Simulation summary

OH-terminated α-cristobalite SiO2(101) bearing 4.9 single Si–OH groups per square nanometer, surface O atom (bonded to Si, and to Si of the adsorbate; 0.1 Å above the adsorbate-free surface's top heavy atom) beside the adsorbed product of the step O-SiMe2(NMe2)* + H2O → O-SiMe2(OH)* + HNMe2 (earlier: SiMe2(NMe2)2 binds at O-H and loses NMe2 as HNMe2), coverage 0.61 per nm²
functional: r2SCAN on r2SCAN+rVV10 geometries
remark: the product may have lower forms
ground-state Bader charge of O: -1.64 e
net Bader charge of the core-ionized oxygen atom, core-hole charge included: -0.91 e